DFT results

Calculations on Hg3Zn3Se2S2Te2 in Cm with optB88-vdW yield an excess enthalpy over a mechanical mixture of Cm Hg$_{3}$Zn$_{3}$Se$_{4}$Te$_{2}$ and Cm Hg$_{3}$Zn$_{3}$S$_{4}$Te$_{2}$ of -7.038 meV atom⁻¹.